Calculated properties

With harmonic transition-state theory on rev-vdW-DF2, we obtain for the reaction Rh(C2H4)2(Cp)* → Rh(C2H4)2* + (Cp)* on Rh(111) precovered with 5.1 O per nm² (1.57 nm² cell) (remark: this method missed its lab check on clean surfaces' barriers; only an estimate, as no saddle converged; may be too fast, as any rise to the separated fragments isn't counted) a base-10 logarithm of the forward reaction rate constant in s⁻¹ at 200 °C of 2.4, a base-10 logarithm of the forward reaction rate constant in s⁻¹ at 300 °C of 4.1 and a base-10 logarithm of the forward reaction rate constant in s⁻¹ at 400 °C of 5.3.
Calculations on the reaction MoCp2Cl2* → MoCp2Cl* + Cl* on Mo(110) precovered with 14.3 Zn per nm² (1.75 nm² cell) with harmonic transition-state theory on r2SCAN+rVV10//rev-vdW-DF2 (remark: the same calculation in rev-vdW-DF2 missed its lab check on clean surfaces' barriers; may be too fast, as any rise to the separated fragments isn't counted) yield a base-10 logarithm of the forward reaction rate constant in s⁻¹ at 200 °C of 13.0, a base-10 logarithm of the forward reaction rate constant in s⁻¹ at 300 °C of 13.1, a base-10 logarithm of the forward reaction rate constant in s⁻¹ at 400 °C of 13.1 and a log10 of the reactive sticking coefficient at 300 °C of 0.0.
Calculations on the reaction Ir(C2H4)2(acac)* → Ir(CH3C(O)CC(CH3)O)(C2H4)2* + H* on Ir(211) precovered with 7.7 CO per nm² (1.82 nm² cell, acac: acetylacetonate) with harmonic transition-state theory on RPBE//rev-vdW-DF2 (remark: may be too fast, as any rise to the separated fragments isn't counted; the reactant is unbound in this method, so this means little) yield a base-10 logarithm of the forward reaction rate constant in s⁻¹ at 200 °C of -0.5, a base-10 logarithm of the forward reaction rate constant in s⁻¹ at 300 °C of 1.8 and a base-10 logarithm of the forward reaction rate constant in s⁻¹ at 400 °C of 3.5.